Q: What does DFT-PBEsol give for Ti4Ta4SiGe3 [Amm2]?
A: The volume is 16.6 Å³ per atom.

Task: estimate the DFT-r2SCAN result for Mg2Ir3Zn3 [Amm2].
Answer: resistivity at 300 K 20.0 μΩ cm